Task: estimate the HSE06 result for Te at the I position (site 1 of 3) in ordered Cs0.2Rb0.8I in Immm, No. 71 (1/15 substitution).
Answer: computed max. energy gap near E_F 2.616 eV, computed E_LUMO − E_HOMO 1.330 eV and total spin moment per cell 1 μ_B

Task: estimate the GW (G0W0 from r2SCAN) result for Li at the Ag position in wurtz-stannite Ag2CdSnS4 (1/8 substitution).
Answer: computed max. energy gap near E_F 1.221 eV and computed E_LUMO − E_HOMO 1.221 eV